| Compound | Case | Method | Remark | Bader charge of the reacting Si atom at the transition state [e] | Bader charge of the reacting Mo atom at the transition state [e] |
|---|---|---|---|---|---|
| amorphous SiO2 dried to 1.4 free OH per nm², with strained Si atoms exposed | reaction MoO2Cl2 → MoO2Cl2* (in which the surface's O-Si bond parts) at a full inhibitor layer of (dimethylamino)trimethylsilane (bound by SiMe3(NMe2) → SiC3H9* + C2H6N*; 0.7 per nm²), A = 1.45 nm² per cell | r2SCAN+rVV10 | an unconfirmed saddle; one patch of a glass that a learned potential made; the slab has a lower form | 3.34 | 2.54 |